tetragonal Tl₂WCl₆ (I4/mmm); r2SCAN+U+rVV10; conduction-band density-of-states effective mass: 2.1 m0; conduction band effective density of states Nc at room temperature: 7.4e+19 cm⁻³; energy offset of the next same-spin conduction band: 0.97 eV; hole effective mass mp*: 2.5 m0; hole density-of-states effective mass: 4.2 m0; VB effective density of states at room temperature: 2.1e+20 cm⁻³
monoclinic LiGaSeS (Cc); r2SCAN; conduction-band density-of-states effective mass: 0.33 m0; conduction band effective density of states Nc at room temperature: 4.8e+18 cm⁻³; energy offset of the second conduction band from the first: 0.48 eV; hole effective mass mp*: 0.88 m0; hole density-of-states effective mass: 1.0 m0; VB effective density of states at room temperature: 2.6e+19 cm⁻³
ZnSbF5 (C2/c); r2SCAN; conduction-band density-of-states effective mass: 12 m0; conduction band effective density of states Nc at room temperature: 1e+21 cm⁻³; energy offset of the second conduction band from the first: 0.10 eV; hole effective mass mp*: 2.5 m0; hole density-of-states effective mass: 6.2 m0; VB effective density of states at room temperature: 3.9e+20 cm⁻³
triclinic Li₂La₃AmSb₂O₁₂ (P1); r2SCAN; conduction-band density-of-states effective mass: 7.6 m0; conduction band effective density of states Nc at room temperature: 5.3e+20 cm⁻³; energy offset of the next same-spin conduction band: 2.60 eV; ΔE from CBM to opposite-spin CBM: 2.41 eV; hole density-of-states effective mass: 16 m0; VB effective density of states at room temperature: 1.7e+21 cm⁻³
monoclinic Tl₃YNp₂Se₆ (C2/m); r2SCAN+rVV10; conduction-band density-of-states effective mass: 1.4 m0; conduction band effective density of states Nc at room temperature: 4.1e+19 cm⁻³; energy offset of the next same-spin conduction band: 0.14 eV; ΔE from CBM to opposite-spin CBM: 0.30 eV; hole effective mass mp*: 0.98 m0; hole density-of-states effective mass: 1.3 m0
monoclinic C₅H₄Cl₂Cu₃N₃ (P2₁/m); r2SCAN+rVV10; conduction-band density-of-states effective mass: 3.2 m0; conduction band effective density of states Nc at room temperature: 1.5e+20 cm⁻³; energy offset of the second conduction band from the first: 0.00 eV; hole effective mass mp*: 12 m0; hole density-of-states effective mass: 13 m0; VB effective density of states at room temperature: 1.2e+21 cm⁻³
Ag5(PO4)Se (P4/nmm); r2SCAN; conduction-band density-of-states effective mass: 0.29 m0; conduction band effective density of states Nc at room temperature: 3.9e+18 cm⁻³; energy offset of the second conduction band from the first: 1.48 eV; hole effective mass mp*: 0.71 m0; hole density-of-states effective mass: 1.9 m0; VB effective density of states at room temperature: 6.4e+19 cm⁻³
orthorhombic Sr₂VMoO₆ (Fmm2); r2SCAN+U; conduction-band density-of-states effective mass: 2.8 m0; conduction band effective density of states Nc at room temperature: 1.2e+20 cm⁻³; energy offset of the next same-spin conduction band: 0.02 eV; hole effective mass mp*: 4.1 m0; hole density-of-states effective mass: 8.6 m0; VB effective density of states at room temperature: 6.3e+20 cm⁻³
monoclinic Na₃Mg₂MoO₆ (C2/m); r2SCAN+U; conduction-band density-of-states effective mass: 12 m0; conduction band effective density of states Nc at room temperature: 1.1e+21 cm⁻³; energy offset of the next same-spin conduction band: 0.06 eV; hole effective mass mp*: 14 m0; hole density-of-states effective mass: 17 m0; VB effective density of states at room temperature: 1.8e+21 cm⁻³
orthorhombic ordered AgSn₀.₅Ge₀.₅S₂ (Pmn2₁); r2SCAN; conduction-band density-of-states effective mass: 1.5 m0; conduction band effective density of states Nc at room temperature: 4.5e+19 cm⁻³; energy offset of the second conduction band from the first: 0.05 eV; hole effective mass mp*: 0.52 m0; hole density-of-states effective mass: 2.2 m0; VB effective density of states at room temperature: 8e+19 cm⁻³
tetragonal ordered Ga₀.₅Al₀.₅P (P-4m2); r2SCAN; conduction-band density-of-states effective mass: 1.1 m0; conduction band effective density of states Nc at room temperature: 3e+19 cm⁻³; energy offset of the second conduction band from the first: 0.00 eV; hole effective mass mp*: 0.51 m0; hole density-of-states effective mass: 1.4 m0; VB effective density of states at room temperature: 4.3e+19 cm⁻³
tetragonal PrGdZn₂As₂O₂ (P4mm); r2SCAN; conduction-band density-of-states effective mass: 0.33 m0; conduction band effective density of states Nc at room temperature: 4.8e+18 cm⁻³; energy offset of the next same-spin conduction band: 0.18 eV; hole effective mass mp*: 0.43 m0; hole density-of-states effective mass: 2.0 m0; VB effective density of states at room temperature: 7.3e+19 cm⁻³
monoclinic CaSbF₅ (Cc); r2SCAN; conduction-band density-of-states effective mass: 1.7 m0; conduction band effective density of states Nc at room temperature: 5.8e+19 cm⁻³; energy offset of the second conduction band from the first: 0.78 eV; hole effective mass mp*: 5.9 m0; hole density-of-states effective mass: 16 m0; VB effective density of states at room temperature: 1.6e+21 cm⁻³
monoclinic Bi₄Mn₃ScO₁₂ (C2); r2SCAN+U; conduction-band density-of-states effective mass: 5.7 m0; conduction band effective density of states Nc at room temperature: 3.4e+20 cm⁻³; energy offset of the next same-spin conduction band: 0.38 eV; ΔE from CBM to opposite-spin CBM: 1.32 eV; hole effective mass mp*: 2.7 m0; hole density-of-states effective mass: 1.6 m0
BaSr2Te3 (P-3m1); r2SCAN+rVV10; conduction-band density-of-states effective mass: 0.94 m0; conduction band effective density of states Nc at room temperature: 2.3e+19 cm⁻³; energy offset of the second conduction band from the first: 1.35 eV; hole effective mass mp*: 0.67 m0; hole density-of-states effective mass: 1.0 m0; VB effective density of states at room temperature: 2.5e+19 cm⁻³
monoclinic SnSbF₅ (Cc); r2SCAN; conduction-band density-of-states effective mass: 4.7 m0; conduction band effective density of states Nc at room temperature: 2.5e+20 cm⁻³; energy offset of the second conduction band from the first: 0.24 eV; hole effective mass mp*: 2.2 m0; hole density-of-states effective mass: 2.6 m0; VB effective density of states at room temperature: 1.1e+20 cm⁻³